{"formula": "magnesium titanate (MgTiO3)", "sg": "P-1", "xc": "r2SCAN", "hole eff. mass (directional harmonic avg.) [m_e]": 2.837}